Computed values

Ta4Mo3Ir in Pmmm by OFR2 → average DOS within approximately ±0.2 eV of the Fermi level 0.554 states/eV per atom
Pb₂AgAu₂Co₃ in Amm2 by PET-OMat-S (machine-learned potential) → V/N 18.9 A^3/atom
TaWSi in P-62m by DFT (r2SCAN) → V/N 15.3 A^3/atom
Al₂Ga₂InP₅ in I4̄m2, -4.5% biaxial strain in the (001) plane by GFN1-xTB (tight binding) → strain energy E_s 30.75 meV per atom, average in-plane stress (tensile positive) -5.096 GPa
Al₄Cu₂Rh in Cmmm by DFT (r2SCAN) → distance from Cu to its farthest first-shell neighbor 3.046 Å
Ti₃Sc₂N₄ in P3̄m1 by DFT (r2SCAN) → E_f -1.89 eV/atom
In₂Sc₆N in Fm3̄m, +3% biaxial strain in the (111) plane by DFT (PBEsol) → V/N 20.5 A^3/atom
NaLa2TlSe4 in P2/m by hybrid DFT (HSE06) → average distance from the Se site to its 6 nearest neighbors 3.143 Å
fcc Ar in Fm-3m by r²SCAN+D3(BJ) → V/N 37.1 A^3/atom
C₄H₁₂Si in Pnma, at 2 GPa by rVV10 → V/N 7.8 A^3/atom
TiBi₁₂O₂₀ in I23 by hybrid DFT (HSE06) → calculated lowest direct bandgap 4.032 eV
GaAlBi2 in Ama2 by DFT-LDA (remark: doubtful: it includes the strain energy of another functional's geometry) → ΔE relative to the I4̄2d configuration -0.756 meV per atom